DFT results

* reaction Ru(Me-amd)(CO)* → Ru(CO)* + Me-amd* on Ru(0001) precovered with 9.8 O per nm², 1.02 nm² cell, Me-amd: N,N'-dimethylacetamidinate: optB88-vdW//rev-vdW-DF2 (remark: this method puts whole depositions too far uphill) reaction energy (each species adsorbed separately) 0.16 eV
* the reaction cyclo[CCH(O)CCHCHCH]* → CCHCHCHCCHO* on Mo(111): r2SCAN+rVV10//rev-vdW-DF2 (remark: not checked against measurements) reaction energy (each species adsorbed separately) -0.45 eV